crystal & functional & remark & conduction-band offset ΔE$_{c}$ (Sc$_{1}$O$_{1.29}$N$_{0.14}$ relative to GaN) [eV] \\
\hline
amorphous Sc1O1.29N0.14 on GaN & r²SCAN with hybrid band edges & a learned potential made the glass; this method failed a lab check: barrier for electrons & 1.486 \\